First-principles data

rev-vdW-DF2 run on Si(100)-(2×1), with one NH2 and one H on each dimer, and every NH2 on the same side of the row, band of the symmetric N-H stretch of NH2 bonded to Si (4 modes per cell) at the reacting site before the step N-H* + MoO2Cl2 → N-MoO2Cl* + HCl, 1.2 nm² cell finished: mean length of the bonds involved in the stretch = 1.024 angstrom
rev-vdW-DF2 run on a-SiO₂ with 4.1 surface OH sites per nm², band of the O-H stretch of OH bonded to Si (2 modes per cell) at the reacting site before the step O-H* + Si(nPr)(OMe)3 → O-Si(nPr)(OMe)2* + MeOH, 1.5 nm² cell (remark: one small patch, and a learned potential made the glass) finished: mean length of the bonds involved in the stretch = 0.970 angstrom